DFT results

1. ferroelectric lithium niobate: GGA-PBEsol calculated smallest direct gap 3.499 eV [experiment: smallest direct gap 3.9 eV (single crystal, 298 K, direct transition)]